Calculated properties

- fluorine-terminated m-HfO2(-111) with a F surface density of 18.3 nm⁻², ligand transfer F* + HBr → Br* + HF, which hands Br to a top Hf atom (originally bonded to 5 F and 3 O), 1.31 nm² surface cell: r²SCAN+rVV10 (remark: the saddle covers only part of the step; the starting site has a lower form; the surface is metastable, as it has a lower form) atomic charge of the reacting Hf atom at the transition state from Bader analysis 2.71 e, atomic charge of the reacting F atom at the transition state from Bader analysis -0.76 e, atomic charge of the reacting H atom at the transition state from Bader analysis 0.77 e, atomic charge of the reacting Br atom at the transition state from Bader analysis -0.55 e